SrMg6La5 (C2/m, monoclinic), neutral Mg_{La} center (site 3 of 3), 24-site supercell by r2SCAN meta-GGA → density of states within about 0.4 eV of the Fermi level 1.008 states/eV per atom